First-principles data

- crystalline InGaZnO4 (R3m) containing 7.7×10²⁰ cm⁻³ of substitutional Ce on 6.25% of the Ga positions, Ga/Zn layer-ordered crystal, periodic neutral dopants, pristine r2SCAN cell, no SOC: LAK on r2SCAN geometries (remark: not checked against measurements; its carriers are neither clearly free nor bound) mean energy of the second-lowest majority-spin Ce f level in the conduction band (above the valence band edge) 3.74 eV, bottom of the second-lowest majority-spin Ce f level in the conduction band (above the valence band edge) 3.60 eV, top of the second-lowest majority-spin Ce f level in the conduction band (above the valence band edge) 4.02 eV, filling of the second-lowest majority-spin Ce f level in the conduction band 0.0 %, share on Ce of the second-lowest majority-spin Ce f level in the conduction band 88 %
- Zn2SnO4 (P4122):Ce_Zn 12.5%, 3.1×10²¹ cm⁻³, periodic supercell, dopant charge state q = 0, site next to 4 O, undoped r2SCAN cell parameters, SOC not included: TASK on r2SCAN geometries (remark: not checked against measurements) mean energy of the second-lowest majority-spin Ce f level in the conduction band (above the valence band edge) 4.95 eV, bottom of the second-lowest majority-spin Ce f level in the conduction band (above the valence band edge) 4.78 eV, top of the second-lowest majority-spin Ce f level in the conduction band (above the valence band edge) 4.98 eV, filling of the second-lowest majority-spin Ce f level in the conduction band 0.0 %, share on Ce of the second-lowest majority-spin Ce f level in the conduction band 84 %
- cerium-doped Ga2O3 in the α (R-3c) phase (Ce on 3.12% of Ga sites, 1.3×10²¹ Ce atoms per cm³), neutral dopants in a periodic supercell, undoped r2SCAN lattice parameters, without SOC: LAK on r2SCAN geometries (remark: not checked against measurements; dopant states pin the Fermi level, so the carrier count is an estimate; the valence band edge is ill-defined) mean energy of the second-lowest majority-spin Ce f level in the conduction band (above the valence band edge) 5.67 eV, bottom of the second-lowest majority-spin Ce f level in the conduction band (above the valence band edge) 5.57 eV, top of the second-lowest majority-spin Ce f level in the conduction band (above the valence band edge) 5.77 eV, filling of the second-lowest majority-spin Ce f level in the conduction band 0.0 %, share on Ce of the second-lowest majority-spin Ce f level in the conduction band 90 %